DFT results

Task: estimate the r2SCAN result for As<sub>2</sub>BrCa<sub>4</sub>Cl (P2/m).
Answer: ΔE<sub>f</sub> -1.88 eV/atom

Q: What does TM give for K2HfCl4Br2 (I4/m)?
A: The ΔE<sub>f</sub> is -2.02 eV/atom.

Task: estimate the HSE06 result for YSc3C2Te2 (P3m1) (remark: doubtful: it includes the strain energy of another functional's geometry).
Answer: ΔE<sub>f</sub> -1.03 eV/atom

Q: What does PBEsol give for Ag2HfSe3 (Imm2)?
A: The ΔE<sub>f</sub> is -0.51 eV/atom.

Task: estimate the PET-OMat-S (machine-learned potential) result for CdSb<sub>8</sub>Zn<sub>3</sub> (P1).
Answer: ΔE<sub>f</sub> 0.00 eV/atom

Q: What does MS-PBEl give for Al2NiSi (P63/mmc) (remark: doubtful: it includes the strain energy of another functional's geometry)?
A: The ΔE<sub>f</sub> is -0.11 eV/atom.

Q: What does rVV10 give for BrCsIRb (Imm2) (remark: doubtful: it includes the strain energy of another functional's geometry)?
A: The ΔE<sub>f</sub> is -1.89 eV/atom.

Q: What does MACE-MPA-0 (machine-learned potential) give for AlCo<sub>2</sub>Ni (P4/mmm)?
A: The ΔE<sub>f</sub> is -0.25 eV/atom.

Task: estimate the PBEsol result for CdSe<sub>4</sub>Zn<sub>3</sub> (R3m).
Answer: ΔE<sub>f</sub> -0.63 eV/atom

Task: estimate the LDA result for K2GaH5 (P4/mmm).
Answer: ΔE<sub>f</sub> -0.22 eV/atom

Q: What does r2SCAN give for AuNbPd (Cmme)?
A: The ΔE<sub>f</sub> is -0.15 eV/atom.

Q: What does LAK give for YCuOTe (P4/nmm) (remark: doubtful: it includes the strain energy of another functional's geometry)?
A: The ΔE<sub>f</sub> is -2.00 eV/atom.

Task: estimate the RPA@r2SCAN result for MgNOY (P4/mmm).
Answer: ΔE<sub>f</sub> -2.33 eV/atom

Task: estimate the PET-MAD-S 1.6 (machine-learned potential) result for Nb<sub>5</sub>Pd<sub>2</sub>Zr<sub>3</sub> (Amm2).
Answer: ΔE<sub>f</sub> -0.09 eV/atom

Task: estimate the PBEsol result for In2GaTe2Se (P-3m1).
Answer: ΔE<sub>f</sub> -0.31 eV/atom

Q: What does optB86b-vdW give for AlZnZr<sub>2</sub> (P4/mmm) (remark: doubtful: it includes the strain energy of another functional's geometry)?
A: The ΔE<sub>f</sub> is -0.37 eV/atom.

Task: estimate the r2SCAN result for Au<sub>2</sub>NiSi (I4/mmm).
Answer: ΔE<sub>f</sub> 0.17 eV/atom

Task: estimate the rMS-RPBEl result for HfNY (P-6m2).
Answer: ΔE<sub>f</sub> -0.95 eV/atom

Task: estimate the PET-OMAD-S+D3(BJ) (machine-learned potential) result for BeCdTe<sub>4</sub>Zn<sub>2</sub> (P-42m).
Answer: ΔE<sub>f</sub> -0.28 eV/atom

Task: estimate the HSE06 result for Al<sub>5</sub>Rh<sub>3</sub> (P4mm) (remark: doubtful: it includes the strain energy of another functional's geometry).
Answer: ΔE<sub>f</sub> -0.66 eV/atom

Q: What does PBEsol give for monoclinic Ta2NbGeSi5 (C2)?
A: The ΔE<sub>f</sub> is -0.56 eV/atom.

Task: estimate the PBEsol result for lead hafnate (R3m).
Answer: ΔE<sub>f</sub> -2.66 eV/atom

Task: estimate the optB88-vdW result for Cd<sub>3</sub>Mg<sub>3</sub>Se<sub>5</sub>Te (P3m1) (remark: doubtful: it includes the strain energy of another functional's geometry).
Answer: ΔE<sub>f</sub> -0.90 eV/atom

Q: What does PET-OMat-S (machine-learned potential) give for Pb<sub>3</sub>Se<sub>2</sub>SnTe<sub>2</sub> (Fmm2)?
A: The ΔE<sub>f</sub> is -0.44 eV/atom.